Calculated properties

* Mn on the Si site at the tetragonal WSi2(110)/Si-terminated 3C-SiC(111) coincidence interface, one solute atom per 0.71 nm², with SiC strained -1.7% and -2.5% to fit a 4:9 surface-cell match at 0.2° rotation: DFT-PBEsol (remark: the same calculation in r2SCAN missed its lab check; an idealized interface, with no sites tried inside the SiC; includes a transfer of charge that parted faces wouldn't have) Rice-Wang change in the work of separation per solute atom (negative if embrittling) (solute on the SiC fracture surface) 1.45 eV
* magnesium impurity at the CSL Σ9 (114)[1-10] symmetric tilt boundary in fcc copper, area per solute atom of 1.08 nm²: DFT (r2SCAN) (remark: only its sign was checked against measurements) Rice-Wang change in the work of separation per solute atom (negative if embrittling) (solute at its most stable site on either fracture surface) -0.29 eV, change in the work of separation per area (solute at its most stable site on either fracture surface) -0.04 J/m²